DFT results

Formula, Case, Functional, Remark, Result
gas-phase abstraction Ni(EtCp)2 + H → Ni(cyclo[C(CHCH3)CHCHCHCH])(EtCp) + H2, -, r2SCAN-D4//ωB97X-D3(BJ), the same calculation in ωB97M-V missed its lab check on transition metals' reaction enthalpies, reaction enthalpy ΔH_r (298 K) -111.4 kJ mol⁻¹
the gas-phase reaction C2H6 → C2H4 + H2, -, r2SCAN+rVV10//PBE0-D3(BJ), not checked against measurements, "heat of reaction, ΔH, at 298 K 147.0 kJ mol⁻¹"
gas-phase reaction Sb(NMe2)3 + HF → SbF(NMe2)2 + HNMe2, -, ωB97M-V//PBE0-D3(BJ), not checked against measurements, ΔrH(298 K) -69.9 kJ mol⁻¹; Gibbs free energy of reaction at 298 K and 1 bar -83 kJ mol⁻¹; Gibbs free energy of reaction at 500 K and 1 bar -92 kJ mol⁻¹; Gibbs free energy of reaction at 700 K and 1 bar -100 kJ mol⁻¹
gas-phase oxidative addition of HCl to RhCl₃ to form RhHCl₄, -, PBE0-D3(BJ)//ωB97X-D3(BJ), "the same calculation in ωB97M-V missed its lab check on transition metals' reaction enthalpies; a ground state's spin is unsure; a species has a lower, rearranged form", reaction enthalpy ΔH_r (298 K) 48.8 kJ mol⁻¹
gas-phase reaction SnMe3(NEt2) → SnHMe3 + EtN=CHMe, -, ωB97M-V//PBE0-D3(BJ), not checked against measurements, ΔrH(298 K) 72.2 kJ mol⁻¹; Gibbs free energy of reaction at 298 K and 1 bar 20 kJ mol⁻¹; Gibbs free energy of reaction at 500 K and 1 bar -18 kJ mol⁻¹; Gibbs free energy of reaction at 700 K and 1 bar -56 kJ mol⁻¹
gas-phase proton-transfer reaction In(CH₃)₃ + HCl → In(CH₃)₂Cl + CH₄, -, CCSD(T)//ωB97X-D3(BJ), -, reaction enthalpy ΔH_r (298 K) -160.5 kJ mol⁻¹
the gas-phase reaction Ag(NEt2) → Ag(NHEt) + C2H4, -, ωB97M(2)//PBE0-D3(BJ), not checked against measurements, ΔrH(298 K) 86.7 kJ mol⁻¹
gas-phase reaction RuBr3 + H2 → RuHBr2 + HBr, -, ωB97M(2)//PBE0-D3(BJ), not checked against measurements, ΔrH(298 K) 40.7 kJ mol⁻¹
gas-phase reaction MoOCl4 + C6H5OH → Mo(OC6H5)(OH)Cl4, "second reactant: a molecular model of a phenolic hydroxyl; surface modeled: an oxidised carbon mask, or a resist", r2SCAN-D4//ωB97X-D3(BJ), not checked against measurements, reaction enthalpy ΔH_r (298 K) 4.9 kJ mol⁻¹
the gas-phase reaction Ir(thd)(CO)2 + H2 → IrH(CO)2 + Hthd, "thd: 2,2,6,6-tetramethyl-3,5-heptanedionato", ωB97M-V//PBE0-D3(BJ), not checked against measurements, ΔrH(298 K) 183.2 kJ mol⁻¹; Gibbs free energy of reaction at 298 K and 1 bar 155 kJ mol⁻¹; Gibbs free energy of reaction at 500 K and 1 bar 135 kJ mol⁻¹; Gibbs free energy of reaction at 700 K and 1 bar 116 kJ mol⁻¹
the gas-phase ligand exchange SiF4 + Al(C2H5)3 → SiF3CH2CH3 + Al(C2H5)2F, -, CCSD(T)//ωB97X-D3(BJ), not checked against measurements, reaction enthalpy ΔH_r (298 K) -70.8 kJ mol⁻¹
gas-phase reaction CH3OH → CH3 + OH, -, RPBE//PBE0-D3(BJ), -, "heat of reaction, ΔH, at 298 K 359.8 kJ mol⁻¹"
the gas-phase reaction SnCl3(NEt2) → SnCl3(NHEt) + C2H4, -, PBE0-D3(BJ), not checked against measurements, "ΔrH(298 K) 92.4 kJ mol⁻¹; entropy of reaction, ΔS_rxn (T = 298 K, P = 1 bar) 168 J/(mol K)"
gas-phase reaction MoOBr → MoO + Br, -, r2SCAN-D4//PBE0-D3(BJ), not checked against measurements, "heat of reaction, ΔH, at 298 K 403.2 kJ mol⁻¹"
vapor-phase conversion of TiBr₄ and AlH₃ into TiHBr₃ and AlH₂Br by exchange of ligands, -, PBE0-D3(BJ)//ωB97X-D3(BJ), not checked against measurements, reaction enthalpy ΔH_r (298 K) 15.8 kJ mol⁻¹
gas-phase reaction HfCl3(NEtMe) → HfHCl3 + MeN=CHMe, -, PBE0-D3(BJ), not checked against measurements, "ΔrH(298 K) 219.0 kJ mol⁻¹; entropy of reaction, ΔS_rxn (T = 298 K, P = 1 bar) 165 J/(mol K)"
the gas-phase silylation Al(C2H5)3 + SiH4 → Al(C2H5)2(SiH3) + C2H6, -, PW6B95-D3(BJ)//ωB97X-D3(BJ), not checked against measurements, reaction enthalpy ΔH_r (298 K) -18.5 kJ mol⁻¹
gas-phase reaction BCl3 + H2O → BCl2(OH) + HCl, -, PBE0-D3(BJ), -, "ΔrH(298 K) -53.4 kJ mol⁻¹; entropy of reaction, ΔS_rxn (T = 298 K, P = 1 bar) 4 J/(mol K)"
gas-phase reaction ZnF2 → ZnF + F, -, optB88-vdW//PBE0-D3(BJ), -, "heat of reaction, ΔH, at 298 K 503.8 kJ mol⁻¹"
the gas-phase reaction TiF4 + H2S → TiF3(SH) + HF, -, CCSD(T)//PBE0-D3(BJ), not checked against measurements, ΔrH(298 K) 80.2 kJ mol⁻¹
gas-phase reaction Rh(MeCp)(cod) + H2 → RhH(cod) + MeCpH, "cod: 1,5-cyclooctadiene", CCSD(T)//PBE0-D3(BJ), not checked against measurements, ΔrH(298 K) 226.5 kJ mol⁻¹
gas-phase reaction B(nPr)3 → BH(nPr)2 + propene, -, r2SCAN-D4//PBE0-D3(BJ), not checked against measurements, ΔrH(298 K) 125.0 kJ mol⁻¹
gas-phase reaction Cu(hfac)(vtms) → Cu(hfac) + vtms, "hfac: hexafluoroacetylacetonate, vtms: vinyltrimethylsilane, SiC5H12", ωB97M(2)//PBE0-D3(BJ), not checked against measurements, "heat of reaction, ΔH, at 298 K 195.9 kJ mol⁻¹"
gas-phase reaction BH3 + HF → BH2F + H2, -, CCSD(T)//PBE0-D3(BJ), -, ΔrH(298 K) -134.2 kJ mol⁻¹